Computed values

CoMn$_{3}$ (100) surface (space group I4/mmm), 5.2 Å thin film; DFT-PBEsol (remark: doubtful); D(E) averaged from about 0.2 eV below to about 0.2 eV above E$_{F}$: 1.260 states/eV per atom; spin polarisation in the vicinity of the Fermi level: 2.07 %; largest single-site spin moment (m$_{max}$): 3.235 Bohr magnetons